{"compound": "4H-SiC (P63mc) with Be on 6.25% of the C sites (3.0×10²¹ cm⁻³)", "system": "periodic array of neutral dopants, site beside 4 Si (quasi-cubic), at the undoped r2SCAN lattice, site symmetry 3m, no spin-orbit coupling", "method": "r2SCAN", "remark": "not checked against measurements; another form is close in energy, and other methods may prefer it; the valence band edge is ill-defined", "calculated mean energy of the third-lowest minority-spin impurity band in the gap (above the valence band edge) [eV]": 1.53, "calculated bottom of the third-lowest minority-spin impurity band in the gap (above the valence band edge) [eV]": 0.80, "calculated top of the third-lowest minority-spin impurity band in the gap (above the valence band edge) [eV]": 2.25, "filling of the third-lowest minority-spin impurity band in the gap [%]": 6.0, "share on Be of the third-lowest minority-spin impurity band in the gap [%]": 30, "share on Be's neighbors of the third-lowest minority-spin impurity band in the gap [%]": 36}